First-principles data

crystal & symmetry & functional & remark & mixing energy relative to TiC and NbC in the Fm-3m structure [meV per atom] \\
\hline
Ti3NbC4 & Pm-3m & DFT-r2SCAN & doubtful: it includes the strain energy of another functional's geometry & -33.43 \\